Simulation summary

1. wurtzite gallium mononitride [#186], Ge_Ga–Va_Ga complex, charge +1, spin 3/2, about C1 symmetry, nucleus: Ga with 4 N at 1.92 to 1.97 Å, 5.18 Å from the atom with the most spin: DD-PBE0 on HSE06 geometries (remark: the ground state is unsure; the isotropic part lacks core polarization) isotropic hf interaction constant a of ⁶⁹Ga -35.7 MHz, dipolar hyperfine coupling T(⁶⁹Ga) (A∥ = A_iso + 2T) -0.42 MHz